First-principles data

Sc3ZrSb2 in P-4m2, neutral Zr interstitial, 24-atom cell; r2SCAN (remark: doubtful: a label or description may not fit the structure that was computed); largest shift of a host atom: 2.348 Å